| crystal | space group | lab value | method | calculated smallest direct gap [eV] |
|---|---|---|---|---|
| InSCl | P21/m | - | DFT-HSE06 | 2.67 |
| LiTcO2F4 | P-421m | - | DFT-HSE06 | 4.23 |
| Tl6UO12 | R-3 | - | DFT-HSE06 | 1.58 |
| K2Be2TeS4 | C2/m | - | DFT-HSE06 | 2.65 |
| Ge6SiAs4 | Cm | - | DFT-HSE06 | 1.04 |
| CaNiO3 | R-3 | - | DFT-HSE06 | 3.00 |
| KInCl4 | I41/a | - | DFT-HSE06 | 5.00 |
| Ga2GeTe | Pmc21 | - | DFT-HSE06 | 1.05 |
| GaNbCl6 | R-3 | - | DFT-HSE06 | 2.21 |
| matlockite-type BaIF | - | - | DFT-HSE06 | 5.06 |
| ferroelectric LiNbO3 | - | smallest direct gap = 4.3 eV (single crystal, 298 K, direct transition) | DFT-HSE06 | 5.13 |
| K2NaBP2 | Ibam | - | DFT-HSE06 | 1.51 |